Task: estimate the r2SCAN+SOC result for ZrOsSn (P-62m, no. 189).
Answer: density of states N(E) averaged over approximately E_F ± 0.2 eV 0.376 states/eV per atom

Task: estimate the r2SCAN result for TiAu2 (I4/mmm, no. 139) (+1.2% biaxial strain in the (100) plane).
Answer: density of states N(E) averaged over approximately E_F ± 0.2 eV 0.448 states/eV per atom, average Fermi velocity 3.439 10⁵ m/s, near-E_F spin polarization 41.84 %, highest spin moment of any atom 0.503 μ_B, strain energy 1.550 meV atom⁻¹ and half-trace of the in-plane stress tensor (compression negative) 1.166 GPa

Q: What does GFN1-xTB (tight binding) give for Si3C (R3m, no. 160) (at 5 GPa)?
A: The density of states N(E) averaged over approximately E_F ± 0.2 eV is 0.141 states/eV per atom.

Q: What does PBEsol give for NiGe (Pmmn, no. 59)?
A: The density of states N(E) averaged over approximately E_F ± 0.2 eV is 0.330 states/eV per atom, the average Fermi velocity is 4.887 10⁵ m/s, the unscreened plasma energy averaged over polarisation directions is 4.663 eV and the product of resistivity and electron mean free path, averaged over directions is 13.64 10⁻¹⁶ Ω m².

Task: estimate the LDA (VWN) result for NiCu2In4 (R-3m, no. 166).
Answer: density of states N(E) averaged over approximately E_F ± 0.2 eV 0.431 states/eV per atom

Task: estimate the PBEsol result for SrSnN (P4/nmm, no. 129).
Answer: density of states N(E) averaged over approximately E_F ± 0.2 eV 0.202 states/eV per atom, Voigt–Reuss–Hill shear modulus 41.64 GPa, VRH Young's modulus 103.6 GPa, single-crystal elastic constant C11 98.18 GPa, single-crystal elastic constant C12 49.29 GPa and single-crystal elastic constant C13 32.72 GPa

Task: estimate the r2SCAN+rVV10 result for Sc4HfCu (P4/mmm) (on the lattice of Sc4HfAg).
Answer: density of states N(E) averaged over approximately E_F ± 0.2 eV 1.097 states/eV per atom

Q: What does TM give for ZnRh2In (Fm-3m, no. 225)?
A: The density of states N(E) averaged over approximately E_F ± 0.2 eV is 0.321 states/eV per atom.

Task: estimate the PBEsol result for MoPt3 (Pmmn, no. 59) (+1.6% biaxial strain in the (100) plane).
Answer: density of states N(E) averaged over approximately E_F ± 0.2 eV 0.754 states/eV per atom, strain energy 12.34 meV atom⁻¹ and half-trace of the in-plane stress tensor (compression negative) 7.800 GPa

Task: estimate the r2SCAN result for NaMgAuF6 (P312) (remark: doubtful: a missing or small moment may come from starting with too little spin, or none).
Answer: density of states N(E) averaged over approximately E_F ± 0.2 eV 1.122 states/eV per atom

Q: What does HSE06 give for Cr2Mn (Cmcm) (-0.8% biaxial strain in the (010) plane)?
A: The density of states N(E) averaged over approximately E_F ± 0.2 eV is 0.689 states/eV per atom, the strain energy is 2.520 meV atom⁻¹ and the half-trace of the in-plane stress tensor (compression negative) is -4.699 GPa.

Task: estimate the HSE12 result for YPd7 (Fm-3m, no. 225).
Answer: density of states N(E) averaged over approximately E_F ± 0.2 eV 0.583 states/eV per atom

Q: What does r2SCAN give for Al4AsSbBi2 (P2/m, no. 10) (at 1.5 GPa)?
A: The density of states N(E) averaged over approximately E_F ± 0.2 eV is 0.415 states/eV per atom.

Q: What does r2SCAN give for HfPt5 (Cmmm, no. 65)?
A: The density of states N(E) averaged over approximately E_F ± 0.2 eV is 0.685 states/eV per atom.

Task: estimate the r2SCAN result for Ag2ScPd2 (C2/m, no. 12).
Answer: density of states N(E) averaged over approximately E_F ± 0.2 eV 0.452 states/eV per atom

Q: What does r2SCAN give for δ-AuSn (+1.2% biaxial strain in the (0001) plane)?
A: The density of states N(E) averaged over approximately E_F ± 0.2 eV is 0.320 states/eV per atom, the average Fermi velocity is 11.99 10⁵ m/s, the strain energy is 3.229 meV atom⁻¹ and the half-trace of the in-plane stress tensor (compression negative) is 1.823 GPa.

Q: What does HISS give for Fe2CoGe (P4/mmm, no. 123) (+0.5% biaxial strain in the (100) plane)?
A: The density of states N(E) averaged over approximately E_F ± 0.2 eV is 0.302 states/eV per atom, the near-E_F spin polarization is -24.61 %, the highest spin moment of any atom is 3.280 μ_B, the strain energy is 0.109 meV atom⁻¹ and the half-trace of the in-plane stress tensor (compression negative) is 0.740 GPa.

Task: estimate the r2SCAN result for Ni2AuCd (P4/mmm) (+0.5% uniaxial strain along [100]).
Answer: density of states N(E) averaged over approximately E_F ± 0.2 eV 0.957 states/eV per atom, average Fermi velocity 2.956 10⁵ m/s, strain energy -0.009 meV atom⁻¹ and longitudinal stress in uniaxial tension (+) or compression (−) 0.360 GPa

Q: What does AM05 give for CaLaPdZn2 (Imm2, no. 44) (+1.2% biaxial strain in the (100) plane)?
A: The density of states N(E) averaged over approximately E_F ± 0.2 eV is 0.707 states/eV per atom.

Q: What does LDA give for TiNbAl (P63/mmc)?
A: The density of states N(E) averaged over approximately E_F ± 0.2 eV is 0.460 states/eV per atom.

Q: What does LDA give for AuCu (I41/amd, no. 141)?
A: The density of states N(E) averaged over approximately E_F ± 0.2 eV is 0.290 states/eV per atom and the average Fermi velocity is 10.44 10⁵ m/s.

Q: What does LDA give for TiAl (P-6m2, no. 187)?
A: The density of states N(E) averaged over approximately E_F ± 0.2 eV is 1.238 states/eV per atom and the average Fermi velocity is 2.945 10⁵ m/s.

Task: estimate the HSE03+SOC result for Hf2WN3 (Immm, no. 71).
Answer: density of states N(E) averaged over approximately E_F ± 0.2 eV 0.247 states/eV per atom

Task: estimate the AM05 result for HfTi2Au2NiAl3 (Amm2) (on the lattice of HfTi2Rh2NiAl3).
Answer: density of states N(E) averaged over approximately E_F ± 0.2 eV 0.695 states/eV per atom